Relaxed structures from a DFT study of these cases:
- a Si vacancy with added 3 H near the interface of Si2N2O on Si(001)
- a Si vacancy near the interface of Si2N2O on Si(001)

They can include metastable forms and reference structures, such as a clean host or a free molecule. Learned potentials proposed many of the starting structures, and made any amorphous part.

A periodic cell (H11N50O25Si160, net moment 1 μB), relaxed in r2SCAN:
246
Lattice="11.5491 0 0 0 11.5491 0 -0.0578 0.2343 28.0609" pbc="T T T"
O 7.359 7.466 0.109
N 11.326 0.234 0.174
N 3.501 3.333 0.359
Si 9.492 3.912 0.718
Si 6.536 11.483 0.673
Si 1.383 0.333 0.892
Si 5.101 3.699 0.918
Si 5.894 7.626 0.868
Si 1.366 7.768 0.911
Si 9.7 0.099 0.987
Si 10.48 7.806 0.985
Si 2.076 4.023 1.14
Si 1.902 9.809 2.032
Si 5.816 1.809 2.098
Si 9.624 5.869 2.071
Si 5.962 9.643 2.091
Si 9.526 2.063 2.247
Si 5.585 5.705 2.182
Si 9.758 9.672 2.243
Si 1.674 2.086 2.409
Si 1.926 5.979 2.362
Si 7.644 5.809 3.432
Si 3.9 9.756 3.369
Si 3.811 1.915 3.478
Si 7.624 1.988 3.583
Si 11.476 5.769 3.586
Si 7.786 9.616 3.556
Si 0.096 9.747 3.603
Si 11.361 2.039 3.735
Si 3.829 5.924 3.686
Si 3.832 0.042 4.875
Si 3.836 3.877 4.861
Si 7.672 3.936 4.884
Si 7.68 7.699 4.889
Si -0.008 7.761 4.894
Si 3.87 7.895 4.902
Si 7.699 11.578 4.897
Si 11.514 0.071 5.001
Si 11.479 3.944 5.038
Si 5.761 0.056 6.244
Si 5.747 3.935 6.238
Si 1.928 0.066 6.282
Si 1.931 3.891 6.259
Si 9.542 3.934 6.321
Si 9.606 7.744 6.256
Si 1.928 7.781 6.253
Si 5.774 7.799 6.282
Si 9.578 11.591 6.318
Si 1.924 1.991 7.636
Si 5.767 2.006 7.594
Si 9.579 1.992 7.646
Si 1.945 5.826 7.595
Si 5.743 5.842 7.621
Si 1.903 9.69 7.638
Si 5.77 9.716 7.647
Si 9.578 9.657 7.646
Si 9.592 5.85 7.654
Si 0.006 5.81 8.949
Si 3.851 2.017 8.973
Si 7.66 2.002 9
Si 11.527 1.995 8.973
Si 3.831 5.819 8.995
Si 7.667 5.842 8.998
Si 3.837 9.702 8.999
Si 7.675 9.702 9.025
Si 11.521 9.671 8.984
Si 3.841 0.114 10.336
Si 0.009 7.718 10.308
Si 3.833 7.749 10.324
Si 7.654 7.757 10.348
Si 11.511 11.618 10.315
Si 7.683 0.097 10.371
Si -0.021 3.911 10.352
Si 3.822 3.904 10.387
Si 7.681 3.914 10.379
Si 1.888 0.131 11.649
Si 9.623 7.721 11.629
Si 9.621 0.098 11.718
Si 1.874 3.926 11.747
Si 5.752 3.897 11.747
Si 5.731 7.712 11.701
Si 1.922 7.761 11.685
Si 5.749 11.639 11.722
Si 9.62 3.886 11.751
Si 9.636 9.648 12.941
Si 1.912 9.748 12.944
Si 5.715 9.663 12.979
Si 1.832 1.994 13.104
Si 5.897 1.992 13.093
Si 5.752 5.803 13.115
Si 9.587 5.849 13.051
Si 1.918 5.869 13.1
Si 9.702 1.975 13.179
H 3.173 1.972 13.759
Si 7.684 9.524 14.206
Si 3.788 9.689 14.325
Si 0.01 9.828 14.275
Si 11.5 5.99 14.39
Si 7.769 1.919 14.527
Si 3.843 5.818 14.502
Si 7.69 5.756 14.46
Si 0.029 2.047 14.69
H 4.004 1.11 15.49
H 3.333 2.913 15.643
Si 7.671 11.345 15.599
Si 7.618 7.721 15.729
Si 3.778 7.81 15.722
Si -0.012 8.001 15.664
Si 7.827 3.874 15.903
Si 0.038 4.199 15.863
Si 11.466 11.498 15.937
Si 3.856 11.281 16.018
Si 3.786 4.199 16.234
Si 9.569 8.215 16.916
Si 5.91 10.614 16.954
Si 1.846 7.885 17.104
Si 5.675 8.137 17.062
Si 5.906 3.669 17.246
Si 9.384 11.116 17.169
Si 9.751 4.414 17.321
Si 1.835 11.096 17.281
Si 1.794 4.72 17.396
O 9.297 1 18.011
N 1.878 9.445 18.009
N 1.651 6.359 18.078
N 9.11 9.587 18.057
N 6.091 2.182 18.269
H 10.084 3.344 18.285
O 5.326 7.238 18.431
O 1.492 3.532 18.515
Si 9.773 6.583 18.481
N 1.931 0.673 18.609
N 6.33 4.684 18.645
Si 6.167 0.483 18.74
N 8.257 7.158 19.094
Si 1.729 2.219 19.426
Si 5.515 5.965 19.439
Si 8.862 1.449 19.497
Si 6.652 3.249 19.518
Si 8.296 8.852 19.485
N 4.856 11.216 19.616
Si 3.315 0.352 19.719
Si 1.095 6.584 19.729
N 10.997 7.051 19.688
Si 1.637 9.467 19.711
N 7.509 0.472 19.889
H 7.911 6.679 19.921
O 6.809 9.383 19.938
N 3.375 2.06 19.969
N 8.253 3.007 19.977
N 4.115 5.135 20.01
O 0.059 9.671 20.05
N 2.091 7.93 20.375
O 10.135 1.162 20.457
N 2.51 10.644 20.617
Si 4.123 3.413 20.675
Si 10.828 8.418 20.745
N 1.339 5.321 20.8
O 6.276 6.477 20.844
Si 5.51 10.011 20.758
N 0.812 2.492 20.949
O 5.715 3.112 20.854
N 9.208 8.794 20.96
Si 3.002 5.475 21.254
N 4.724 8.591 21.442
Si 7.496 0.338 21.605
Si 10.851 2.067 21.603
Si 8.438 3.266 21.691
O 10.049 3.496 21.796
Si 1.341 3.905 21.797
Si 3.073 8.136 21.829
N 3.059 3.88 21.886
N 6.028 11.136 21.997
H 7.695 4.441 22.124
Si 5.906 7.454 22.118
O -0.03 8.22 22.206
Si 2.42 10.786 22.291
N 8.715 10.981 22.355
N 8.039 1.774 22.501
N 3.052 6.585 22.53
Si 8.673 9.298 22.502
O 3.611 0.195 22.718
N 7.156 8.485 22.765
O 1.071 11.422 22.86
N 2.599 9.27 23.007
Si 5.131 0.329 23.222
N 10.752 1.426 23.227
Si 9.137 0.721 23.424
N 5.171 2.04 23.39
H 6.051 2.536 23.433
N 0.805 4.262 23.445
N 5.379 6.387 23.472
H 6.767 8.825 23.646
Si 11.094 8.084 23.765
Si 0.811 1.088 23.903
O 7.945 6.065 23.864
N 10.533 6.503 23.941
N 9.722 9.125 23.935
N 2.2 2.126 23.967
Si 3.773 5.975 24.001
Si 3.874 2.61 24.306
Si 11.316 5.106 24.429
N 3.494 4.317 24.451
Si 6.526 5.967 24.615
Si 1.888 3.679 24.677
Si 2.194 9.371 24.66
Si 9.208 5.946 24.823
N 5.397 11.355 24.818
N 0.876 8.227 24.86
N 8.513 11.569 24.916
N 9.869 4.355 25.016
H 1.784 10.707 24.971
H 5.214 10.408 25.123
O 6.551 4.464 25.222
Si 9.197 10.039 25.297
N 3.207 6.791 25.415
O 0.565 0.721 25.465
O 6.434 7.108 25.782
O 3.456 9.304 25.753
N 0.667 5.539 25.88
Si 1.51 6.989 25.883
N 4.124 2.076 25.974
Si 5.41 0.97 26.074
N 6.854 1.954 26.15
O 8.069 9.195 26.126
O 8.917 6.688 26.241
N 9.787 1.742 26.328
N 1.627 3.243 26.342
O 10.409 10.495 26.293
Si 8.251 0.984 26.376
Si 9.757 3.437 26.446
Si 10.973 0.483 26.551
Si 6.87 3.622 26.599
Si 7.699 7.703 26.611
Si 3.551 7.947 26.658
Si 2.938 2.434 27.147
Si 0.792 4.424 27.262
N 8.364 3.885 27.365
N 1.991 7.673 27.399
O 5.442 11.649 27.459
O 5.776 4.242 27.573
H 10.028 8.181 27.632
N 10.783 3.985 27.696
O 4.72 8.023 27.735
O 2.406 1.012 27.787
N 8.137 0.288 28.009

A periodic cell (H11N50O25Si160, charge -1), relaxed in r2SCAN:
246
Lattice="11.5491 0 0 0 11.5491 0 -0.0578 0.2343 28.0609" pbc="T T T"
O 7.358 7.467 0.108
N 11.326 0.232 0.17
N 3.501 3.332 0.356
Si 9.493 3.91 0.719
Si 6.536 11.484 0.673
Si 1.382 0.333 0.891
Si 5.1 3.697 0.92
Si 5.892 7.625 0.866
Si 1.368 7.766 0.909
Si 9.7 0.098 0.984
Si 10.481 7.806 0.989
Si 2.076 4.022 1.137
Si 1.903 9.809 2.032
Si 5.817 1.81 2.103
Si 9.625 5.868 2.074
Si 5.962 9.643 2.091
Si 9.527 2.062 2.249
Si 5.585 5.705 2.183
Si 9.759 9.673 2.245
Si 1.674 2.086 2.41
Si 1.926 5.978 2.362
Si 7.645 5.81 3.437
Si 3.901 9.758 3.371
Si 3.81 1.917 3.482
Si 7.626 1.989 3.587
Si 11.478 5.771 3.59
Si 7.786 9.618 3.559
Si 0.098 9.749 3.606
Si 11.363 2.042 3.739
Si 3.829 5.926 3.688
Si 3.833 0.044 4.88
Si 3.837 3.88 4.867
Si 7.674 3.938 4.891
Si 7.68 7.703 4.894
Si -0.006 7.765 4.9
Si 3.872 7.897 4.906
Si 7.7 11.579 4.902
Si 11.516 0.073 5.005
Si 11.48 3.947 5.044
Si 5.748 3.939 6.246
Si 1.931 0.068 6.289
Si 5.762 0.059 6.251
Si 1.932 3.895 6.267
Si 9.544 3.939 6.33
Si 1.931 7.785 6.26
Si 5.773 7.803 6.289
Si 9.607 7.75 6.261
Si 9.581 11.592 6.323
Si 1.928 1.994 7.644
Si 5.769 2.009 7.603
Si 1.948 5.831 7.605
Si 5.742 5.847 7.63
Si 1.906 9.693 7.648
Si 9.585 1.994 7.651
Si 9.593 5.859 7.663
Si 5.768 9.72 7.658
Si 9.577 9.661 7.656
Si -0.018 1.996 8.981
Si 3.855 2.02 8.985
Si 7.667 2.005 9.005
Si 0.009 5.819 8.959
Si 3.831 5.823 9.01
Si 7.667 5.855 9.007
Si 3.837 9.71 9.017
Si 7.673 9.709 9.039
Si 11.523 9.672 8.992
Si 0.014 7.725 10.325
Si 3.833 7.754 10.34
Si 11.517 11.616 10.323
Si 3.843 0.123 10.358
Si 7.679 0.102 10.385
Si -0.012 3.916 10.356
Si 3.83 3.905 10.403
Si 7.694 3.925 10.376
Si 7.645 7.767 10.368
Si 9.621 7.729 11.638
Si 1.885 0.126 11.671
Si 9.626 0.098 11.722
Si 5.779 3.912 11.742
Si 5.721 7.737 11.732
Si 1.927 7.772 11.709
Si 5.755 11.644 11.743
Si 1.876 3.922 11.762
Si 9.629 3.89 11.753
Si 5.674 9.683 13.026
Si 9.631 9.653 12.955
Si 1.941 9.752 12.982
Si 1.786 1.991 13.123
Si 5.92 2.015 13.122
Si 5.753 5.809 13.122
Si 1.924 5.868 13.108
Si 9.588 5.852 13.055
Si 9.712 1.977 13.18
H 3.061 1.929 13.867
H 4.789 2.04 14.081
Si 7.67 9.541 14.213
Si 0.013 9.833 14.276
Si 11.502 5.992 14.395
Si 3.774 9.785 14.433
Si 7.808 1.915 14.526
Si 3.846 5.814 14.513
Si 7.692 5.769 14.466
Si 0.004 2.033 14.698
Si 7.637 11.351 15.621
H 3.373 2.837 15.685
Si 7.601 7.735 15.737
Si 3.779 7.821 15.708
Si -0.007 8.005 15.667
Si 7.828 3.876 15.896
Si 0.034 4.191 15.859
Si 3.818 11.612 15.899
Si 11.479 11.486 15.953
Si 3.783 4.168 16.221
Si 9.566 8.218 16.908
Si 5.77 10.67 16.88
Si 1.861 7.88 17.1
Si 5.655 8.164 17.068
Si 5.901 3.667 17.239
Si 1.915 11.086 17.229
Si 9.378 11.116 17.158
Si 9.749 4.417 17.317
Si 1.799 4.704 17.387
O 9.303 1.004 18.006
N 1.89 9.43 18.008
N 1.654 6.343 18.071
N 9.113 9.587 18.058
N 6.093 2.188 18.27
H 10.079 3.349 18.285
O 5.317 7.245 18.439
O 1.492 3.519 18.513
Si 9.771 6.584 18.47
N 1.934 0.649 18.607
N 6.329 4.685 18.642
Si 6.156 0.474 18.701
N 8.257 7.154 19.094
Si 1.733 2.196 19.408
Si 5.51 5.966 19.429
Si 8.855 1.445 19.485
Si 6.649 3.25 19.513
Si 8.295 8.85 19.474
N 4.86 11.211 19.614
Si 3.316 0.34 19.703
Si 1.096 6.577 19.715
N 10.999 7.05 19.68
Si 1.642 9.463 19.697
N 7.502 0.466 19.873
H 7.915 6.675 19.921
O 6.812 9.376 19.945
N 3.374 2.049 19.971
N 8.249 3.004 19.976
N 4.112 5.131 20.007
O 0.067 9.672 20.058
N 2.088 7.921 20.373
O 10.123 1.157 20.457
N 2.523 10.63 20.617
Si 4.119 3.407 20.665
Si 10.832 8.415 20.736
Si 5.506 10.01 20.746
N 1.335 5.316 20.797
O 6.271 6.468 20.844
N 0.81 2.482 20.942
O 5.713 3.114 20.855
N 9.212 8.791 20.953
Si 2.997 5.47 21.247
N 4.722 8.589 21.443
Si 7.492 0.333 21.587
Si 10.85 2.061 21.592
Si 8.437 3.26 21.685
O 10.048 3.49 21.797
Si 1.339 3.897 21.782
Si 3.07 8.13 21.82
N 3.056 3.874 21.882
N 6.027 11.13 21.994
H 7.698 4.435 22.127
Si 5.904 7.452 22.109
O -0.033 8.209 22.202
Si 2.421 10.777 22.286
N 8.708 10.976 22.348
N 8.033 1.769 22.495
N 3.051 6.578 22.526
Si 8.672 9.293 22.49
O 3.608 11.724 22.747
N 7.159 8.476 22.763
O 1.071 11.414 22.856
N 2.591 9.259 23.003
Si 5.135 0.317 23.222
N 10.749 1.419 23.221
Si 9.132 0.716 23.411
N 5.172 2.029 23.391
H 6.046 2.535 23.396
N 0.804 4.257 23.442
N 5.377 6.385 23.473
H 6.766 8.824 23.639
Si 11.091 8.079 23.758
Si 0.808 1.081 23.893
O 7.945 6.06 23.868
N 10.531 6.498 23.942
N 9.721 9.122 23.929
N 2.198 2.118 23.965
Si 3.771 5.97 23.994
Si 3.873 2.603 24.298
N 3.494 4.31 24.448
Si 11.316 5.1 24.426
Si 6.524 5.966 24.613
Si 1.888 3.671 24.667
Si 2.191 9.364 24.653
Si 9.208 5.942 24.825
N 5.409 11.349 24.821
N 0.872 8.222 24.86
N 8.515 11.567 24.912
N 9.869 4.351 25.018
H 1.779 10.698 24.971
H 5.211 10.405 25.128
O 6.549 4.464 25.226
Si 9.198 10.036 25.289
N 3.204 6.782 25.414
O 0.562 0.718 25.459
O 3.455 9.297 25.747
O 6.434 7.106 25.783
N 0.66 5.538 25.882
Si 1.507 6.985 25.88
N 4.123 2.072 25.97
Si 5.412 0.969 26.07
N 6.856 1.952 26.15
O 8.071 9.193 26.125
O 8.918 6.685 26.244
N 9.786 1.739 26.33
N 1.628 3.242 26.337
O 10.407 10.491 26.291
Si 8.251 0.98 26.371
Si 9.757 3.433 26.446
Si 10.972 0.479 26.546
Si 6.871 3.62 26.599
Si 7.699 7.702 26.609
Si 3.55 7.941 26.652
Si 2.938 2.433 27.143
Si 0.792 4.422 27.258
N 8.365 3.884 27.366
N 1.99 7.669 27.397
O 5.441 11.653 27.461
O 5.778 4.239 27.577
H 10.026 8.181 27.636
N 10.784 3.98 27.697
O 4.717 8.019 27.732
O 2.405 1.012 27.786
N 8.137 0.286 28.007

A periodic cell (H11N50O25Si160, charge -1), relaxed in r2SCAN:
246
Lattice="11.5491 0 0 0 11.5491 0 -0.0578 0.2343 28.0609" pbc="T T T"
O 7.354 7.466 0.106
N 11.324 0.233 0.17
N 3.499 3.333 0.355
Si 9.491 3.91 0.721
Si 6.532 11.484 0.674
Si 1.382 0.333 0.892
Si 5.098 3.699 0.919
Si 5.889 7.626 0.868
Si 1.365 7.767 0.911
Si 9.697 0.098 0.987
Si 10.479 7.805 0.988
Si 2.074 4.022 1.14
Si 1.901 9.809 2.033
Si 5.814 1.81 2.102
Si 9.622 5.868 2.074
Si 5.959 9.644 2.092
Si 9.525 2.062 2.25
Si 5.581 5.705 2.183
Si 9.756 9.672 2.245
Si 1.673 2.085 2.41
Si 1.924 5.978 2.362
Si 7.641 5.81 3.435
Si 3.898 9.757 3.373
Si 3.808 1.917 3.483
Si 7.623 1.989 3.587
Si 11.475 5.77 3.589
Si 7.782 9.618 3.559
Si 0.095 9.749 3.606
Si 11.361 2.041 3.738
Si 3.827 5.926 3.689
Si 3.831 0.044 4.881
Si 3.834 3.88 4.867
Si 7.672 3.938 4.89
Si 7.674 7.701 4.893
Si -0.01 7.764 4.898
Si 3.867 7.896 4.908
Si 7.698 11.579 4.903
Si 11.515 0.073 5.005
Si 11.48 3.946 5.042
Si 5.746 3.937 6.246
Si 1.928 0.07 6.291
Si 5.76 0.058 6.251
Si 1.93 3.892 6.268
Si 9.544 3.937 6.326
Si 9.602 7.748 6.257
Si 1.924 7.784 6.26
Si 5.769 7.801 6.292
Si 9.58 11.593 6.323
Si 1.926 1.994 7.649
Si 5.765 2.008 7.603
Si 1.941 5.83 7.602
Si 5.735 5.843 7.633
Si 1.898 9.692 7.646
Si 9.579 9.658 7.65
Si 9.592 1.995 7.652
Si 9.596 5.856 7.657
Si 5.762 9.72 7.659
Si -0.017 1.998 8.992
Si 3.854 2.019 8.99
Si 7.669 2.006 8.997
Si 0.006 5.804 8.961
Si 3.821 5.812 9.011
Si 7.67 5.847 8.998
Si 3.827 9.715 9.015
Si 7.674 9.708 9.029
Si 11.518 9.681 8.994
Si 0.011 7.721 10.307
Si 3.824 7.752 10.327
Si -0.005 11.62 10.337
Si 3.817 0.121 10.363
Si 7.69 0.102 10.373
Si 0.021 3.912 10.378
Si 3.804 3.9 10.415
Si 7.699 3.922 10.374
Si 7.653 7.762 10.352
Si 9.625 7.725 11.632
Si 5.755 0.103 11.709
Si 9.635 0.108 11.713
Si 1.889 0.228 11.722
Si 5.772 3.906 11.722
Si 9.639 3.882 11.746
Si 5.724 7.721 11.703
Si 1.917 7.763 11.696
Si 1.883 3.827 11.828
Si 9.64 9.658 12.939
Si 1.911 9.777 12.922
Si 9.594 5.846 13.046
Si 5.712 9.68 12.975
Si 5.878 2.01 13.105
Si 1.918 5.845 13.084
Si 5.753 5.803 13.107
Si 9.716 1.977 13.185
Si 2.078 1.984 13.304
H 4.632 2.055 13.919
Si 7.682 9.533 14.199
Si 3.777 9.707 14.317
Si 0.018 9.835 14.273
Si 11.508 5.983 14.387
Si 7.782 1.925 14.504
Si 3.84 5.824 14.494
Si 7.692 5.76 14.452
Si 0.066 2.045 14.618
H 3.947 1.132 15.554
H 3.326 2.933 15.554
Si -0.015 7.999 15.649
Si 7.666 11.357 15.591
Si 7.616 7.726 15.72
Si 3.776 7.82 15.708
Si 0.031 4.173 15.84
Si 7.827 3.872 15.891
Si 11.459 11.523 15.918
Si 3.837 11.284 16.025
Si 3.782 4.192 16.215
Si 9.569 8.22 16.905
Si 5.903 10.617 16.943
Si 1.839 7.881 17.091
Si 5.671 8.141 17.051
Si 5.901 3.67 17.231
Si 9.386 11.12 17.154
Si 9.753 4.415 17.305
Si 1.817 11.089 17.27
Si 1.784 4.708 17.372
O 9.292 1.002 18.008
N 1.862 9.438 18.007
N 1.648 6.35 18.067
N 9.109 9.591 18.054
N 6.087 2.182 18.266
H 10.072 3.354 18.286
O 5.323 7.243 18.427
O 1.487 3.532 18.513
Si 9.769 6.582 18.465
N 1.924 0.667 18.608
N 6.324 4.683 18.639
Si 6.164 0.481 18.728
N 8.255 7.158 19.09
Si 1.724 2.216 19.415
Si 5.511 5.966 19.427
Si 8.856 1.45 19.489
Si 6.645 3.25 19.509
Si 8.296 8.853 19.474
N 4.854 11.218 19.614
Si 3.31 0.35 19.708
Si 1.093 6.579 19.712
N 10.996 7.052 19.679
Si 1.634 9.463 19.704
N 7.503 0.473 19.886
H 7.915 6.678 19.917
O 6.81 9.381 19.943
N 3.368 2.057 19.966
N 8.245 3.006 19.976
N 4.111 5.137 20.006
O 0.06 9.673 20.063
N 2.089 7.925 20.369
O 10.126 1.163 20.457
N 2.512 10.638 20.612
Si 4.117 3.414 20.665
Si 10.826 8.412 20.739
O 5.708 3.114 20.85
N 1.333 5.322 20.797
O 6.27 6.475 20.839
Si 5.506 10.012 20.75
N 0.806 2.491 20.945
N 9.207 8.792 20.955
Si 2.996 5.476 21.247
N 4.721 8.592 21.44
Si 7.492 0.337 21.599
Si 10.846 2.069 21.597
Si 8.431 3.264 21.686
O 10.042 3.496 21.797
Si 1.337 3.906 21.788
Si 3.069 8.134 21.82
N 3.054 3.88 21.88
N 6.025 11.133 21.996
H 7.689 4.438 22.126
Si 5.903 7.454 22.11
O -0.035 8.208 22.203
Si 2.416 10.783 22.284
N 8.71 10.98 22.352
N 8.033 1.773 22.501
N 3.049 6.583 22.526
Si 8.671 9.296 22.493
O 3.606 11.736 22.727
N 7.156 8.48 22.763
O 1.068 11.422 22.854
N 2.59 9.267 23
Si 5.128 0.325 23.22
N 10.748 1.425 23.224
Si 9.132 0.72 23.418
N 5.167 2.036 23.388
H 6.045 2.536 23.415
N 0.802 4.261 23.442
N 5.376 6.386 23.469
H 6.766 8.82 23.643
Si 11.09 8.08 23.76
Si 0.807 1.087 23.897
O 7.943 6.061 23.864
N 10.528 6.5 23.942
N 9.72 9.124 23.93
N 2.196 2.124 23.964
Si 3.77 5.974 23.995
Si 3.87 2.608 24.302
N 3.491 4.315 24.447
Si 11.313 5.103 24.428
Si 6.523 5.967 24.612
Si 1.885 3.677 24.672
Si 2.189 9.367 24.653
Si 9.204 5.942 24.823
N 5.398 11.354 24.817
N 0.872 8.223 24.857
N 8.511 11.568 24.914
N 9.867 4.352 25.016
H 1.777 10.702 24.967
H 5.208 10.408 25.122
O 6.547 4.465 25.223
Si 9.196 10.037 25.291
N 3.204 6.788 25.412
O 0.56 0.719 25.46
O 3.453 9.301 25.745
O 6.432 7.11 25.777
N 0.662 5.538 25.88
Si 1.507 6.987 25.88
N 4.121 2.075 25.97
Si 5.409 0.971 26.072
N 6.853 1.953 26.146
O 8.069 9.194 26.124
O 8.913 6.685 26.241
N 9.785 1.74 26.325
N 1.625 3.242 26.338
O 10.407 10.493 26.288
Si 8.248 0.982 26.375
Si 9.754 3.435 26.446
Si 10.97 0.481 26.549
Si 6.869 3.622 26.599
Si 7.696 7.703 26.609
Si 3.548 7.945 26.654
Si 2.936 2.434 27.145
Si 0.791 4.422 27.261
N 8.362 3.884 27.364
N 1.989 7.672 27.395
O 5.439 11.652 27.458
O 5.774 4.24 27.573
H 10.025 8.182 27.635
N 10.781 3.983 27.695
O 4.718 8.023 27.729
O 2.403 1.012 27.784
N 8.135 0.287 28.006

A periodic cell (H11N50O25Si160, charge -1), relaxed in r2SCAN:
246
Lattice="11.5491 0 0 0 11.5491 0 -0.0578 0.2343 28.0609" pbc="T T T"
O 7.357 7.468 0.109
N 11.332 0.223 0.172
N 3.508 3.317 0.358
Si 9.499 3.902 0.728
Si 6.54 11.476 0.672
Si 1.39 0.321 0.894
Si 5.107 3.688 0.922
Si 5.893 7.62 0.872
Si 1.375 7.756 0.917
Si 9.706 0.088 0.988
Si 10.488 7.794 0.995
Si 2.085 4.008 1.144
Si 1.908 9.797 2.042
Si 5.825 1.8 2.104
Si 9.634 5.857 2.083
Si 5.967 9.636 2.097
Si 5.592 5.695 2.186
Si 9.536 2.05 2.254
Si 9.766 9.662 2.252
Si 1.685 2.07 2.414
Si 1.938 5.965 2.366
Si 7.652 5.797 3.442
Si 3.909 9.744 3.381
Si 3.821 1.903 3.486
Si 7.634 1.976 3.591
Si 11.491 5.754 3.594
Si 7.793 9.605 3.565
Si 0.103 9.731 3.618
Si 11.374 2.023 3.743
Si 3.84 5.912 3.694
Si 3.851 3.865 4.872
Si 7.684 3.924 4.896
Si 0.005 7.741 4.912
Si 7.69 7.686 4.901
Si 3.885 7.88 4.915
Si 3.844 11.58 4.888
Si 7.709 11.566 4.909
Si 11.525 0.058 5.015
Si 11.495 3.929 5.046
Si 1.942 0.053 6.297
Si 1.946 3.876 6.272
Si 5.76 3.92 6.254
Si 9.559 3.921 6.329
Si 9.616 7.72 6.273
Si 1.947 7.763 6.272
Si 5.786 7.781 6.3
Si 5.773 11.593 6.26
Si 9.589 11.578 6.333
Si 5.781 1.992 7.615
Si 1.968 5.806 7.616
Si 5.755 5.823 7.645
Si 1.943 1.979 7.653
Si 9.591 1.985 7.66
Si 9.595 5.824 7.681
Si 9.596 9.638 7.654
Si 1.927 9.676 7.655
Si 5.787 9.701 7.661
Si -0.008 1.992 8.983
Si 3.867 2.002 9
Si 7.677 1.99 9.021
Si 0.023 5.807 8.961
Si 3.85 5.787 9.031
Si 7.669 5.787 9.039
Si -0.008 9.664 8.993
Si 3.86 9.692 9.023
Si 7.697 9.68 9.033
Si 0.038 7.718 10.325
Si 3.856 7.731 10.338
Si 7.677 7.727 10.346
Si -0.01 11.614 10.322
Si 3.889 0.102 10.368
Si -0.015 3.913 10.361
Si 3.85 3.871 10.443
Si 7.707 11.624 10.372
Si 7.631 3.864 10.458
Si 9.643 7.714 11.634
Si 1.916 0.138 11.659
Si 5.763 7.653 11.701
Si 1.951 7.78 11.71
Si 5.812 11.635 11.747
Si 9.649 11.643 11.717
Si 1.875 3.926 11.764
Si 9.623 3.881 11.753
Si 5.722 3.733 11.899
Si 5.751 9.621 12.936
Si 9.669 9.645 12.944
Si 1.988 9.775 12.975
Si 1.83 1.998 13.124
Si 5.75 5.75 13.127
Si 9.588 5.843 13.056
Si 1.932 5.88 13.11
Si 9.721 1.978 13.174
Si 5.705 1.811 13.373
H 3.163 1.99 13.796
Si 7.705 9.526 14.194
Si 0.053 9.829 14.27
Si 3.892 9.864 14.343
Si 11.505 5.991 14.388
Si 7.795 1.905 14.482
Si 7.691 5.756 14.472
Si 3.849 5.907 14.523
Si 0.03 2.056 14.687
Si 4.29 0.427 15.42
H 3.389 2.933 15.61
Si 7.746 11.359 15.578
Si 7.602 7.737 15.727
Si 3.773 7.938 15.713
Si -0.017 8.003 15.659
Si 7.84 3.852 15.886
Si 0.042 4.202 15.864
Si 11.434 11.506 15.919
Si 3.797 4.237 16.214
H 2.956 11.16 16.552
Si 5.865 10.739 16.796
Si 9.561 8.221 16.904
Si 1.833 7.899 17.103
Si 5.662 8.211 17.051
Si 5.908 3.691 17.224
Si 9.394 11.113 17.165
Si 9.751 4.413 17.317
Si 1.806 4.721 17.387
Si 1.676 11.075 17.35
O 9.31 1.004 18.004
N 1.796 9.437 18.047
N 1.657 6.364 18.073
N 9.129 9.588 18.066
N 6.079 2.213 18.262
H 10.097 3.355 18.292
O 5.322 7.277 18.421
O 1.497 3.54 18.519
Si 9.773 6.586 18.465
N 1.889 0.67 18.635
N 6.33 4.709 18.631
Si 6.153 0.496 18.668
N 8.26 7.158 19.089
Si 1.719 2.226 19.429
Si 5.51 5.992 19.413
Si 8.85 1.457 19.478
Si 6.644 3.272 19.502
Si 8.296 8.852 19.473
N 4.849 11.214 19.567
Si 3.31 0.351 19.699
Si 1.095 6.588 19.717
N 11.001 7.066 19.676
Si 1.624 9.464 19.746
N 7.492 0.48 19.856
H 7.917 6.676 19.915
O 6.809 9.387 19.927
N 3.367 2.058 19.962
N 8.244 3.016 19.968
N 4.11 5.151 19.996
O 0.058 9.69 20.123
N 2.09 7.926 20.385
O 10.118 1.173 20.454
N 2.528 10.641 20.625
Si 4.118 3.422 20.653
Si 5.498 10.02 20.721
O 5.709 3.131 20.845
N 1.333 5.329 20.799
O 6.268 6.488 20.833
Si 10.819 8.41 20.754
N 0.802 2.501 20.951
N 9.198 8.784 20.962
Si 2.999 5.482 21.242
N 4.72 8.6 21.436
Si 7.484 0.341 21.571
Si 10.839 2.075 21.596
Si 8.425 3.269 21.679
O 10.036 3.502 21.799
Si 1.339 3.914 21.792
Si 3.075 8.136 21.83
N 3.057 3.885 21.872
N 6.011 11.144 21.967
H 7.683 4.441 22.122
Si 5.902 7.461 22.107
O -0.039 8.184 22.212
Si 2.422 10.786 22.297
N 8.695 10.982 22.342
N 8.026 1.774 22.485
N 3.055 6.583 22.529
Si 8.663 9.299 22.495
N 7.15 8.485 22.768
O 3.605 11.735 22.759
O 1.068 11.422 22.856
N 2.59 9.266 23.009
Si 5.138 0.325 23.215
N 10.741 1.425 23.219
Si 9.122 0.72 23.407
N 5.17 2.036 23.384
H 6.043 2.545 23.397
N 0.805 4.268 23.446
N 5.38 6.387 23.468
H 6.755 8.829 23.644
Si 11.088 8.078 23.769
Si 0.802 1.09 23.893
O 7.947 6.063 23.868
N 9.721 9.129 23.927
N 2.192 2.128 23.961
Si 3.775 5.972 23.996
N 10.528 6.5 23.961
Si 3.87 2.602 24.297
N 3.496 4.312 24.447
Si 11.315 5.102 24.437
Si 6.526 5.97 24.613
Si 1.889 3.679 24.675
Si 2.188 9.366 24.662
Si 9.204 5.937 24.834
N 5.423 11.351 24.81
N 0.872 8.221 24.866
N 8.516 11.57 24.911
N 9.87 4.348 25.024
H 1.772 10.7 24.974
H 5.233 10.405 25.114
O 6.555 4.47 25.23
Si 9.198 10.039 25.29
N 3.208 6.786 25.413
O 0.561 0.722 25.457
O 6.432 7.114 25.778
O 3.454 9.3 25.753
N 0.671 5.531 25.886
Si 1.512 6.982 25.885
N 4.123 2.063 25.964
Si 5.419 0.967 26.067
N 6.86 1.954 26.149
O 8.075 9.192 26.124
N 9.79 1.737 26.334
N 1.633 3.236 26.341
O 8.909 6.678 26.251
O 10.41 10.491 26.288
Si 8.254 0.98 26.375
Si 10.976 0.478 26.55
Si 9.76 3.43 26.454
Si 6.876 3.621 26.602
Si 7.697 7.703 26.611
Si 3.553 7.942 26.657
Si 2.942 2.422 27.144
Si 0.799 4.414 27.267
N 8.368 3.879 27.373
N 1.995 7.665 27.401
O 5.449 11.647 27.455
O 5.778 4.235 27.576
H 10.035 8.168 27.641
N 10.789 3.977 27.701
O 4.72 8.018 27.736
O 2.409 1 27.783
N 8.142 0.279 28.007
